Simulation summary

Crystal & Case & Functional & Remark & ΔE‡ to reach the t phase [meV per formula unit] \\
\hline
polar Pca2₁ phase of Hf$_{0.5}$Zr$_{0.5}$O$_2$ with 18.8 cat.% Y and compensating vacancies on 4.69% of O sites & stress-free, one quasi-random Hf13Zr13Y6O61 cell, uniform polarization reversal through the tetragonal structure & r2SCAN+rVV10 & not checked against measurements; the polar phase is strongly distorted; a more distorted form of the stress-free polar phase is lower; the tetragonal structure is distorted; the reversed state isn't stable & 4.5 \\
polar Pca2₁ phase of ZrO$_2$ with 12.5 cat.% Nd and compensating vacancies on 3.12% of O sites & stress-free, one quasi-random Zr28Nd4O62 cell, uniform polarization reversal through the tetragonal structure & HSE06 on r2SCAN+rVV10 geometries & not checked against measurements; the polar phase is strongly distorted; the tetragonal structure is distorted; the reversed state isn't stable & 7.0 \\
polar orthorhombic ZrO$_2$ (space group 29) with a cation-site Si fraction of 6.25% & (111) film at -1% biaxial strain, one quasi-random Zr30Si2O64 cell, uniform polarization reversal through the tetragonal structure & r2SCAN+rVV10 & not checked against measurements; the reversed state isn't stable & 6.5 \\
ZrO$_2$:Sn (polar orthorhombic, Pca2_1) with Sn on 6.25% of cation sites and 3.12% of O sites vacant, the vacancies uncompensated & stress-free, one quasi-random Zr30Sn2O62 cell, uniform polarization reversal through the tetragonal structure & HSE06 on r2SCAN+rVV10 geometries & not checked against measurements; the tetragonal structure is distorted; the reversed state isn't stable & 22.4 \\
polar Pca2₁ phase of ZrO$_2$ with 12.5 cat.% Al and compensating vacancies on 3.12% of O sites & stress-free, one quasi-random Zr28Al4O62 cell, uniform polarization reversal through the tetragonal structure & HSE06 on r2SCAN+rVV10 geometries & not checked against measurements; the polar phase is strongly distorted; the reversed state isn't stable & 8.8 \\
polar Pca2₁ phase of ZrO$_2$ with 18.8 cat.% Er and compensating vacancies on 4.69% of O sites & stress-free, one quasi-random Zr26Er6O61 cell, uniform polarization reversal through the tetragonal structure & HSE06 on r2SCAN+rVV10 geometries & not checked against measurements; the polar phase is strongly distorted; a more distorted form of the stress-free polar phase is lower; the tetragonal structure is distorted; the reversed state isn't stable & 11.3 \\
polar orthorhombic (Pca21) Hf0.5Zr0.5O2 with Lu on 18.8% of the cation sites and compensating vacancies on 4.69% of the O sites & stress-free, one quasi-random Hf13Zr13Lu6O61 cell, uniform polarization reversal through the tetragonal structure & r2SCAN+rVV10 & not checked against measurements; the polar phase is strongly distorted; the tetragonal structure is distorted; the reversed state isn't stable & 14.9 \\
polar Pca2₁ phase of ZrO$_2$ with 12.5 cat.% Y and compensating vacancies on 3.12% of O sites & stress-free, one quasi-random Zr28Y4O62 cell, uniform polarization reversal through the tetragonal structure & r2SCAN+rVV10 & not checked against measurements; a more distorted form of the stress-free polar phase is lower; the reversed state isn't stable & 5.0 \\